r2SCAN on HSE06 geometries run on 4H-SiC [P6_3mc], sulfur–carbon complex (S_{C}–C_{i}), 4H polytype, charge +1, spin 1/2, on the hexagonal site of C, about C1 symmetry, nucleus: C with 4 Si at 1.86 to 1.89 Å, 2.91 Å from the atom with the most spin (remark: in a test radical the isotropic part was over 25% off the all-electron value) finished: isotropic ¹³C hyperfine coupling constant = 23.6 MHz, dipolar part of the ¹³C hyperfine interaction, (A∥ − A_iso)/2 = 2.84 MHz
HSE06 run on diamond (C), substitutional hafnium impurity, charge +1, spin 1/2, about Cs symmetry, nucleus: C with 4 C at 1.51 to 1.55 Å, 2.26 Å from the atom with the most spin, mean of 2 alike finished: isotropic ¹³C hyperfine coupling constant = 10.9 MHz, dipolar part of the ¹³C hyperfine interaction, (A∥ − A_iso)/2 = 2.32 MHz, net spin within the atom's Voronoi cell = 0.016 electrons, s-orbital spin population in the atom's PAW sphere = 0.002 electrons, p-orbital spin population in the atom's PAW sphere = 0.010 electrons